compound; symmetry; case; functional; remark; net magnetic moment μ [Bohr magnetons per atom]
Pt₂FeNi₂Si₂; #12; uud spin arrangement; HSE06; doubtful: the cells may be in different spin or electronic states, so their differences needn't come from the stated change; 0.2